Formula  Space group  Method  V/N [Å3/atom]
Co2Ni2GeSi3  Pm, monoclinic  GFN1-xTB (tight binding)  13.0